bare ruthenium(0001) versus amorphous SiO2, OH coverage 4.1 nm⁻², initial uptake of (2,4-dimethylpentadienyl)(ethylcyclopentadienyl)ruthenium after the inhibitor aniline (100 Pa; a layer with a one-molecule gap in each cell wherever it stays), gas-phase precursor at a pressure of 10 Pa | transition-state theory on rev-vdW-DF2//r²SCAN+rVV10 (no better than guessing on published processes) (remark: this method missed its lab check on sticking probabilities; first steps on ideal surfaces, not a film's selectivity; one patch of a glass that a learned potential made; the limits are for a further step that takes 1 s or no time; the slab has a lower form; this approach missed its lab check on selectivity; uptake on Ru(0001) may be too high; uptake on SiO2 is rough) | lower limit of log10 of the uptake-rate ratio Ru(0001)/SiO2 at 150 °C 0.1 | upper bound for the uptake rate on Ru(0001) relative to that on SiO2, as log10, at 150 °C 9.6